compound & symmetry & case & method & result \\
\hline
Bi3SbSe3Te3 & Cm & +2% biaxial strain in the (001) plane & GGA-PBEsol & energy relative to the unstrained cell 3.719 meV/atom; mean in-plane stress, positive in tension 0.993 GPa \\
hexagonal MnNiP & #189 & (11$\bar{2}$0) biaxial strain, ε = +0.8% & PET-OMat-S (machine-learned potential) & energy relative to the unstrained cell 1.103 meV/atom; mean in-plane stress, positive in tension 1.855 GPa \\
trigonal MoS$_2$Se$_2$W & #156 & (0001) biaxial strain, ε = +4.5% & SevenNet-l3i5+D3(BJ) (machine-learned potential) & energy relative to the unstrained cell 50.81 meV/atom; mean in-plane stress, positive in tension 9.338 GPa \\
gamma-tellurium dioxide & - & (100) biaxial strain, ε = -1% & SevenNet-l3i5 (machine-learned potential) & energy relative to the unstrained cell 0.539 meV/atom; mean in-plane stress, positive in tension -0.538 GPa \\
trigonal Si$_3$Sn & #156 & [11$\bar{2}$0] axis strained uniaxially by +1.6% & PET-OMAD-S (machine-learned potential) & energy relative to the unstrained cell 1.653 meV/atom; uniaxial stress, positive in tension 1.438 GPa \\
orthorhombic AsIn$_6$P$_5$ & #21 & (001)-plane biaxial strain: +3%, cell clamped out of plane & PET-OMAD-S (machine-learned potential) & energy relative to the unstrained cell 18.79 meV/atom; mean in-plane stress, positive in tension 3.623 GPa \\
tetragonal CrF$_6$Nb & #139 & (001)-plane biaxial strain: +4.5%, cell clamped out of plane & MACE-MPA-0+D3(BJ) (machine-learned potential) & energy relative to the unstrained cell 41.48 meV/atom; mean in-plane stress, positive in tension 6.189 GPa \\
thortveitite-type zinc pyrovanadate & - & uniaxially strained by -3.6% along [100], zero transverse strain & LDA & energy relative to the unstrained cell 10.64 meV/atom; uniaxial stress, positive in tension -8.745 GPa \\
BaReO3 & Pm-3m & +1.5% biaxial strain in the (111) plane & MACE-MPA-0 (machine-learned potential) & energy relative to the unstrained cell 4.152 meV/atom; mean in-plane stress, positive in tension 3.301 GPa \\
MnP-type PtGe & Pnma & +6.75% shear strain between [001] and [010] & SevenNet-l3i5 (machine-learned potential) & energy relative to the unstrained cell 5.910 meV/atom; shear stress 1.633 GPa \\
rhombohedral Co$_2$Fe$_3$Pd$_2$ & #160 & [0001] axis strained uniaxially by -1.2% & EAM (force field) & energy relative to the unstrained cell 1.230 meV/atom; uniaxial stress, positive in tension -2.583 GPa \\
orthorhombic Ba$_3$HfO$_9$Ti$_2$ & #25 & (001) biaxial strain, ε = +0.8% & MACE-MPA-0 (machine-learned potential) & energy relative to the unstrained cell 1.639 meV/atom; mean in-plane stress, positive in tension 2.328 GPa \\